First-principles data

B2GP-PLYP-D3(BJ)//ωB97X-D3(BJ) predicts that formation of the NH3⁺ fragment ion via e⁻ + Ni(NH3) → Ni + NH3⁺ + 2e⁻ in the gas phase (remark: not checked against measurements; a ground state's spin is unsure) has a thermodynamic threshold (T = 0 K) of 10.71 eV.
DFT-r2SCAN gives a Co substitutional on C in 3C-silicon carbide (remark: this charge state isn't settled) a d_min(Co–C), q = 0 of 2.08 angstrom and an off-centre displacement of the Co atom at charge 0 of 1.60 angstrom.
ωB97M-V//ωB97X-D3(BJ) gives gaseous BHI2 (name: diiodoborane) a ΔE_relax (cation, neutral geometry → rearranged cation geometry) of -0.30 eV and an E(anion, optimized) − E(anion, neutral geometry) of -0.25 eV.
DD-r2SCAN predicts that an Ir substitutional on Si in α-quartz silica (space group P3221) (spin-polarized, total moment 1 μB at charge state -2 and 2 μB at charge state -3, not the lowest-energy structure but a metastable one at charge state -2) (remark: the spin is unsure; an unsure charge correction) has a mass-weighted structural difference ΔQ = (Σ mi ΔR_i²)^½ between charge states -2 and -3 of 3.85 amu^½ Å and a peak atomic displacement for the -2/-3 charge-state pair of 0.30 angstrom.
harmonic transition-state theory on RPBE//rev-vdW-DF2 predicts that the reaction Al(C2H5)Br* → Al(C2H5)* + Br* on Al/Sc-terminated Al3Sc(111) has a log10 of the forward rate constant in s⁻¹ at 200 °C of 11.6, a log10 of the forward rate constant in s⁻¹ at 300 °C of 11.8, a log10 of the forward rate constant in s⁻¹ at 400 °C of 11.9 and a log10(k_rev/s⁻¹) at 300 °C, per site at unit coverages of 11.6.
DFT-HSE06 predicts that a Zr vacancy defect in monoclinic zirconium dioxide (charge -3, spin 1/2, about C1 symmetry, nucleus: O with 2 Zr at 2.06 to 2.12 Å and 1 O at 2.20 Å, with the most spin) (remark: this charge is never the stable one) has a ¹⁷O A-tensor eigenvalue of smallest magnitude of 75.2 MHz, a ¹⁷O principal hyperfine coupling constant (middle by magnitude) of 78.0 MHz, a largest-magnitude principal value of the ¹⁷O hyperfine tensor of -285 MHz and a core contribution to the ¹⁷O Fermi contact term of 104 MHz.
transition-state theory on optB88-vdW//r2SCAN+rVV10 gives the reaction Hf(OtBu)4 → Hf(OtBu)3* + OtBu* (Hf(OtBu)4 = tetrakis(tert-butoxo)hafnium) at a full inhibitor layer of butylphosphonic acid (bound by BuPO3H2 → PC4H10O3* + ½ H2; 5.4 per nm²), less one molecule per cell, on W (110), bare (cell footprint 1.48 nm², gas pressure set to 10 Pa) (remark: not checked against measurements; a surface atom is drawn up, over an unknown barrier; from a constrained structure, not a true saddle; the final products' energy is unknown; the inhibitors move aside, over an unknown barrier; the reference layer relaxed to a lower form; with estimated vibrations) a base-10 logarithm of the per-site net rate in s⁻¹ at 150 °C, assuming no competing reactions of -117.9, a base-10 logarithm of the per-site net rate in s⁻¹ at 250 °C, assuming no competing reactions of -96.8 and a base-10 logarithm of the per-site net rate in s⁻¹ at 350 °C, assuming no competing reactions of -82.4.
r2SCAN+rVV10 gives CF2 adsorbed on amorphous Al2O3 with 7.2 F per nm² (coverage 0.90 per nm², intact) (remark: not checked against measurements; one small patch, and a learned potential made the glass; the surface is metastable, as it has a lower form; at best metastable, as a reacted form is lower in r2SCAN+rVV10) an adsorption energy E_ads (negative = exothermic) of -1.13 eV.
r2SCAN+rVV10 gives Ruddlesden-Popper Ca2TiO4 ((001) film at 0% biaxial strain, space group Pbca) (remark: not checked against measurements) a CN_eff(Ti) of 6, a maximum displacement of titanium atoms from their ideal sites of 0.00 angstrom and a maximum displacement of oxygen atoms from their ideal sites of 0.38 angstrom.
transition-state theory on rev-vdW-DF2//r2SCAN+rVV10 gives bis(diethylamino)silane adsorbed on a full inhibitor layer of aniline (bound by aniline → C6H6N* + ½ H2; 1.9 per nm²) on Ru (0001), bare (supercell area of 1.57 nm²) (remark: not checked against measurements; with estimated vibrations) an activation energy for molecular desorption from the Arrhenius equation at 250 °C of 1.95 eV, a log10 k_des (k_des in s⁻¹) for desorption of the intact molecule at 150 °C of -2.7, a log10 k_des (k_des in s⁻¹) for desorption of the intact molecule at 250 °C of 1.7 and a log10 k_des (k_des in s⁻¹) for desorption of the intact molecule at 350 °C of 4.7.
one-shot HSE06 on r2SCAN+rVV10 orbitals and geometries predicts that a free-standing (101) film of 8 cation layers cut from polar orthorhombic (Pca21) Hf0.5Zr0.5O2 (polar axis c, Hf and Zr in alternate planes, with 3 × (O replaced by 2 F) on each face per 37 Å² cell) (remark: this method missed its lab check; the k-mesh can miss a band edge) has an IE from the bulk valence band edge (P⁺ face) of 9.65 eV and a bulk-referenced ionization potential of the negatively polarized surface of 10.61 eV.
rev-vdW-DF2 predicts that Ti(NH)F3 adsorbed on the N/Ti-terminated TiN(100) surface has a sum of net atomic Bader charges over the adsorbate of -1.14 e, a work function change upon adsorption at one adsorbate per 1.07 nm² of 0.66 eV and a wavenumber of the stiffest harmonic adsorbate mode of 3425 cm-1.